Calculated properties

Task: estimate the HSE03 result for TiNb2Si3Ge3 [C2].
Answer: electronic density of states near the Fermi level (within about 0.4 eV) 0.249 states/eV per atom and enthalpy of mixing ΔH_mix from the C222 end members TiNb2Ge6 and TiNb2Si6 21.30 meV atom⁻¹